Simulation summary

When Pb replacing Cu (Pb_Cu) in chalcopyrite CuBS2 (25% Pb substitution) is calculated with r²SCAN, the cell parameter a is 5.334 Å, the c is 8.704 Å, the mean dopant-site bond length (CN = 4) is 2.694 Å and the ΔV_atom/V_atom is 10.10 %. When orthorhombic HfTi4W (Cmmm, #65) is calculated with r²SCAN, the mean density of states in a window of roughly ±0.4 eV centred on EF is 1.273 states/eV per atom and the alloy formation enthalpy from the Cmmm parent compounds Ti5W and Hf5W is 3.700 meV per atom.